DFT results

Task: estimate the rev-vdW-DF2//r²SCAN+rVV10 result for initially bare Cu(110), after adsorbing 16.7 Cl per nm² (0.72 nm² cell) (remark: a rebuilt layer, which a real surface needn't reach; r2SCAN+rVV10 missed its lab check on level shifts).
Answer: φ 5.76 eV and shift in work function (ΔΦ) caused by the surface modification 1.03 eV

Task: estimate the scalar-relativistic Hartree-Fock result for an isolated pair of neutral Rh and Lu atoms (lowest electronic state found, head-on collision, by centre-of-mass energy) (remark: not checked against measurements).
Answer: turning-point distance for a collision energy of 1 eV 1.941 Å, turning-point distance for a collision energy of 3 eV 1.799 Å, turning-point distance for a collision energy of 10 eV 1.598 Å, turning-point distance for a collision energy of 30 eV 1.393 Å, turning-point distance for a collision energy of 100 eV 1.152 Å and turning-point distance for a collision energy of 300 eV 0.934 Å

Task: estimate the harmonic transition-state theory on optB88-vdW//rev-vdW-DF2 result for the reaction SiHBr2* → SiHBr* + Br* on Si-terminated C49-TiSi2(021) (axes a < c < b) (remark: the same calculation in rev-vdW-DF2 missed its lab check on barriers; the surface itself rearranges; no saddle, as the path falls straight to the products).
Answer: log10 k_fwd (s⁻¹) at 200 °C 10.9, log10 k_fwd (s⁻¹) at 300 °C 11.1, log10 k_fwd (s⁻¹) at 400 °C 11.3 and log10 of the reverse rate constant in s⁻¹ at 300 °C, per site at unit coverages 6.3

Task: estimate the r²SCAN+rVV10//rev-vdW-DF2 result for the elementary step CH3C(CH)O* + O* → CH3C(C)O* + OH* on Rh(111) (remark: the same calculation in rev-vdW-DF2 missed its lab check; the slab's lower magnetic state isn't used).
Answer: activation energy relative to the separately adsorbed reactants 1.53 eV